DFT results

At the HSE level, F on O's site next to Ti on Ga's site in β-Ga2O3 (C2/m) (charge +1, spin 1/2, on the O site with 3 Ga at a mean 1.91 Å and the Ga site with 6 O at a mean 2.00 Å, about C1 symmetry, nucleus: Ga with 4 O at 1.82 to 1.87 Å, 3.39 Å from the atom with the most spin) (remark: the isotropic part lacks core polarization) shows a ⁶⁹Ga A-tensor eigenvalue of least magnitude of 19.6 MHz, a ⁶⁹Ga principal hyperfine coupling constant (second largest in magnitude) of 19.9 MHz and a largest-magnitude principal value of the ⁶⁹Ga hyperfine tensor of 22.5 MHz.